First-principles data

La₂AlGaO₆ (space group C2/m, monoclinic) by DFT (PBE) => average electron effective mass 0.66 mₑ
GST-124, neutral tellurium on the germanium site in a sheet, 28-atom host supercell by DFT (PBEsol) (remark: doubtful) => E_vac − E_VBM 4.46 eV
ZrTiO4 (space group I-4m2), (100) surface, 3.9 Å film by LDA+U => EA 3.50 eV
Zr3Al (space group P63/mmc), (0001) surface, 10.0 Å film by AM05 => E_surf 1.96 J/m²
C54-titanium disilicide, (001) surface, 10.7 Å thin film by DFT (PBEsol) => WF 3.76 eV; vs experiment: TiSi2 (Fddd): work function = 3.95 eV
ordered CdSe₀.₂₅Te₀.₇₅ (space group Cm, monoclinic), (010) surface, 11.5 Å thin film by r2SCAN+D3(BJ) => EA 4.01 eV
Nb₄InC₃ (space group P6₃/mmc, hexagonal) by DFT-LDA (remark: doubtful: it includes the strain energy of another functional's geometry) => E_f -0.63 eV/atom
Ru₃Ir₅ (space group Amm2, orthorhombic) by optB88-vdW => D(E) averaged from about 0.4 eV below to about 0.4 eV above E_F 1.020 states/eV per atom